DFT results

hexagonal LaI in P6_3/mmc, No. 194 (r2SCAN structure) was studied in r2SCAN + spin-orbit coupling + Boltzmann transport with a constant mean free path (remark: the same calculation in r2SCAN missed its lab check; the structure isn't fully relaxed; without dispersion, so weakly bound layers or chains may lie too far apart; so anisotropic that a polycrystal's value can lie far from the mean), where its apparent carrier concentration from the magnitude of the mean Hall coefficient at 295 K equals 0.692 ×10²² cm⁻³ and its 295 K Hall mobility per nm of MFP equals 2.55 cm² V⁻¹ s⁻¹.